Compound	Functional	Density [g/cm³]	Energy above competing phases [meV/atom]	Cohesive energy [eV/atom]	States at Fermi level [per eV per atom]	observed
body-centered cubic vanadium	r²SCAN	6.38	0	4.67	1.67	density 6.1 g/cm³ (at STP), cohesive energy 123 kcal/mol (bcc, heat of sublimation)